First-principles data

DFT-HSE06 run on CrLaOSe2 (No. 12), Pt_Cr center (12-fold site), sublattice concentration 1/6 finished: total spin magnetic moment of the cell = 14.8 μ_B, maximum atom-resolved spin moment = 3.143 μ_B